When triclinic C18H20CuN4O6 (P-1, #2) is calculated with r²SCAN+rVV10, the elastic constant (C11) is 34.2 GPa, the elastic constant (C12) is 12.0 GPa, the elastic constant (C13) is 20.5 GPa, the elastic constant (C22) is 10.8 GPa, the elastic constant (C23) is 12.5 GPa and the elastic constant (C33) is 33.4 GPa.
We ran r2SCAN on tetragonal CePaN2Te (I4mm, #107) and found that its elastic constant (C11) is 206 GPa, its elastic constant (C12) is 48.2 GPa, its elastic constant (C13) is 39.9 GPa, its elastic constant (C33) is 110 GPa, its elastic constant (C44) is 12.0 GPa and its elastic constant (C66) is 75.7 GPa.
When tetragonal Ti5SiSb2 (I4/mcm, #140) is calculated with r2SCAN, the elastic constant (C11) is 247 GPa, the elastic constant (C12) is 92.8 GPa, the elastic constant (C13) is 69.1 GPa, the elastic constant (C33) is 226 GPa, the elastic constant (C44) is 58.3 GPa and the elastic constant (C66) is 91.5 GPa.
We ran r2SCAN on monoclinic KTlO (C2/m, #12) and found that its elastic constant (C44) is 16.3 GPa, its elastic constant (C55) is 12.0 GPa, its elastic constant (C66) is 9.0 GPa, its elastic constant (C15) is 1.6 GPa, its elastic constant (C25) is -4.8 GPa and its elastic constant (C35) is -3.7 GPa.
When orthorhombic cobalt dioxide (CoO2) (Pnnm, #58) is calculated with r²SCAN+U, the elastic constant (C44) is 156 GPa, the elastic constant (C55) is 143 GPa and the elastic constant (C66) is 213 GPa.
We ran r²SCAN+rVV10 on cubic InSnBi (F-43m, #216) (remark: elastically unstable) and found that its elastic constant (C11) is 41.7 GPa, its elastic constant (C12) is 38.5 GPa and its elastic constant (C44) is -3.3 GPa.
We ran r²SCAN+rVV10 on C10H22 (P-1) and found that its elastic constant (C11) is 17.6 GPa, its elastic constant (C12) is 3.0 GPa, its elastic constant (C13) is 6.8 GPa, its elastic constant (C22) is 17.6 GPa, its elastic constant (C23) is 5.4 GPa and its elastic constant (C33) is 34.5 GPa.
We ran r2SCAN on tetragonal Hf2Co2Ir2ZnIn (P-4m2, #115) and found that its elastic constant (C11) is 299 GPa, its elastic constant (C12) is 94.9 GPa, its elastic constant (C13) is 154 GPa, its elastic constant (C33) is 244 GPa, its elastic constant (C44) is 107 GPa and its elastic constant (C66) is 44.2 GPa.